First-principles data

With r2SCAN meta-GGA, we obtain for CaGeSiO5 in C2/c an E_f of -2.74 eV per atom.
With r²SCANh, we obtain for Ca15Sc(BO3)(SeO3)15 in #1 an E_f of -2.10 eV per atom.
With DFT (PBEsol), we obtain for BaPd in #63 a modulus of rigidity of 15 GPa and a tensile modulus of 40 GPa.
Calculations on the (010) surface of WMo2Ni3Pd3 in Ama2 (no spin) with r2SCAN meta-GGA yield an electron work function of 4.95 eV.